Calculated properties

Q: What does PBEsol+DMFT give for a S dopant on a Cl site in Cl₂Cu₂O₅Te₂ (space group P-4, #81) (doped with 12.5% sulfur) (remark: not the ground state)?
A: The maximum dynamically screened moment of a d shell in the paramagnetic state is 0.855 Bohr magnetons and the largest equal-time local magnetic moment of any d shell is 0.936 Bohr magnetons.

Q: What does PBEsol+DMFT give for a Mn dopant on a Cr site in Al₂CrCu (space group P4/mmm, #123) (substitution level 1/8)?
A: The maximum dynamically screened moment of a d shell in the paramagnetic state is 2.092 Bohr magnetons and the largest equal-time local magnetic moment of any d shell is 2.689 Bohr magnetons.

Task: estimate the PBEsol+DMFT result for an Au dopant on a vanadium site in spinel Mg₂O₄V (substitution level 1/4).
Answer: maximum dynamically screened moment of a d shell in the paramagnetic state 1.854 Bohr magnetons and largest equal-time local magnetic moment of any d shell 2.200 Bohr magnetons

Task: estimate the PBEsol+DMFT result for a Ta dopant on a Pt site in Pt₃V (space group Pm-3m, #221) (substitution level 1/24).
Answer: maximum dynamically screened moment of a d shell in the paramagnetic state 1.612 Bohr magnetons and largest equal-time local magnetic moment of any d shell 2.343 Bohr magnetons

Task: estimate the PBEsol+DMFT result for Fe₄InTi (space group F-43m, #216).
Answer: maximum dynamically screened moment of a d shell in the paramagnetic state 1.301 Bohr magnetons and largest equal-time local magnetic moment of any d shell 2.149 Bohr magnetons

Q: What does PBEsol+DMFT give for the (010) surface of NiPTa (space group Pnma, #62) (t_film = 5.3 Å)?
A: The maximum dynamically screened moment of a d shell in the paramagnetic state is 0.051 Bohr magnetons, the largest equal-time local magnetic moment of any d shell is 1.005 Bohr magnetons and the quasiparticle mass enhancement 1/Z is 1.086.

Task: estimate the PBEsol+DMFT result for the (001) surface of Pd2In (space group Pnma) (12.4 Å film).
Answer: maximum dynamically screened moment of a d shell in the paramagnetic state 0.019 Bohr magnetons, largest equal-time local magnetic moment of any d shell 0.665 Bohr magnetons and quasiparticle mass enhancement 1/Z 1.018

Q: What does PBEsol+DMFT give for a neutral Ti vacancy in Sc4TiAl3 (space group P4/mmm) (32-atom cell)?
A: The maximum dynamically screened moment of a d shell in the paramagnetic state is 1.888 Bohr magnetons and the largest equal-time local magnetic moment of any d shell is 2.280 Bohr magnetons.

Q: What does PBEsol+DMFT give for the (110) surface of AlFeHfPt (space group F-43m, #216) (t_film = 10.9 Å)?
A: The maximum dynamically screened moment of a d shell in the paramagnetic state is 1.838 Bohr magnetons and the largest equal-time local magnetic moment of any d shell is 2.317 Bohr magnetons.

Task: estimate the PBEsol+DMFT result for a neutral Co-site vacancy (next to 8 Co and 4 Ti) in AlCo₆Ti (space group P4/mmm, #123) (32 atoms/cell).
Answer: maximum dynamically screened moment of a d shell in the paramagnetic state 0.606 Bohr magnetons and largest equal-time local magnetic moment of any d shell 1.607 Bohr magnetons

Task: estimate the PBEsol+DMFT result for CoCuNi₂ (space group I4/mmm, #139).
Answer: maximum dynamically screened moment of a d shell in the paramagnetic state 1.330 Bohr magnetons, largest equal-time local magnetic moment of any d shell 1.738 Bohr magnetons and quasiparticle mass enhancement 1/Z 3.157

Task: estimate the PBEsol+DMFT result for ZrPd2In (space group P4/mmm).
Answer: maximum dynamically screened moment of a d shell in the paramagnetic state 0.027 Bohr magnetons, largest equal-time local magnetic moment of any d shell 0.768 Bohr magnetons and quasiparticle mass enhancement 1/Z 1.012

Task: estimate the PBEsol+DMFT result for a neutral Ru vacancy in RuPt2 (space group I4/mmm) (27-atom cell).
Answer: maximum dynamically screened moment of a d shell in the paramagnetic state 0.345 Bohr magnetons and largest equal-time local magnetic moment of any d shell 1.629 Bohr magnetons

Q: What does PBEsol+DMFT give for N₆Nb₄VZr (space group R3, #146)?
A: The maximum dynamically screened moment of a d shell in the paramagnetic state is 0.310 Bohr magnetons and the largest equal-time local magnetic moment of any d shell is 1.708 Bohr magnetons.

Q: What does PBEsol+DMFT give for ordered Ta₀.₇₅Nb₀.₂₅Co₂ (space group P-4m2, #115)?
A: The maximum dynamically screened moment of a d shell in the paramagnetic state is 0.279 Bohr magnetons and the largest equal-time local magnetic moment of any d shell is 1.755 Bohr magnetons.

Q: What does PBEsol+DMFT give for the (110) surface of Ir₃Ni (space group P4/mmm, #123) (t_film = 3.8 Å)?
A: The maximum dynamically screened moment of a d shell in the paramagnetic state is 0.136 Bohr magnetons, the largest equal-time local magnetic moment of any d shell is 1.067 Bohr magnetons and the quasiparticle mass enhancement 1/Z is 1.103.

Q: What does PBEsol+DMFT give for NV₆Zn₂ (space group P4/mmm, #123)?
A: The maximum dynamically screened moment of a d shell in the paramagnetic state is 0.413 Bohr magnetons, the largest equal-time local magnetic moment of any d shell is 1.957 Bohr magnetons and the quasiparticle mass enhancement 1/Z is 1.449.

Q: What does PBEsol+DMFT give for a Pt dopant on a Ni site in Ir₇Ni (space group Fm-3m, #225) (substitution level 1/4)?
A: The maximum dynamically screened moment of a d shell in the paramagnetic state is 0.269 Bohr magnetons and the largest equal-time local magnetic moment of any d shell is 1.078 Bohr magnetons.

Task: estimate the PBEsol+DMFT result for MoPt₂ (space group Cmcm, #63).
Answer: maximum dynamically screened moment of a d shell in the paramagnetic state 0.071 Bohr magnetons and largest equal-time local magnetic moment of any d shell 1.785 Bohr magnetons

Q: What does PBEsol+DMFT give for BiInNi₆Sn₄ (space group Amm2, #38)?
A: The maximum dynamically screened moment of a d shell in the paramagnetic state is 0.057 Bohr magnetons, the largest equal-time local magnetic moment of any d shell is 0.969 Bohr magnetons and the quasiparticle mass enhancement 1/Z is 1.224.

Task: estimate the PBEsol+DMFT result for a neutral Si-site vacancy in MgMnSi (space group P4/nmm, #129) (24 atoms/cell).
Answer: maximum dynamically screened moment of a d shell in the paramagnetic state 2.512 Bohr magnetons and largest equal-time local magnetic moment of any d shell 2.918 Bohr magnetons

Task: estimate the PBEsol+DMFT result for O₄RhTa (space group P2/c, #13).
Answer: maximum dynamically screened moment of a d shell in the paramagnetic state 0.010 Bohr magnetons and largest equal-time local magnetic moment of any d shell 0.995 Bohr magnetons

Q: What does PBEsol+DMFT give for a Cu dopant on a Co site in Co₄IrTi (space group F-43m, #216) (substitution level 1/16)?
A: The maximum dynamically screened moment of a d shell in the paramagnetic state is 0.685 Bohr magnetons and the largest equal-time local magnetic moment of any d shell is 1.605 Bohr magnetons.

Q: What does PBEsol+DMFT give for NiPS (space group P2₁/c, #14)?
A: The maximum dynamically screened moment of a d shell in the paramagnetic state is 0.146 Bohr magnetons, the largest equal-time local magnetic moment of any d shell is 1.062 Bohr magnetons and the quasiparticle mass enhancement 1/Z is 1.245.